DFT results

r²SCAN+U run on SmFe3(BO3)4 (R32) finished: mean spins with what they induce (Fe) = 5 μB
DFT-r2SCAN run on MgScNb2N4 (P2/m, monoclinic) finished: quadrupole coupling size (Sc) = 1.51 MHz, highest NQR line (Sc) = 0.322 MHz